Simulation summary

| formula | symmetry | theory | cell volume per atom [Å3/atom] |
|---|---|---|---|
| HfTiTa2Ge2 | P4mm | GGA-PBEsol | 17 |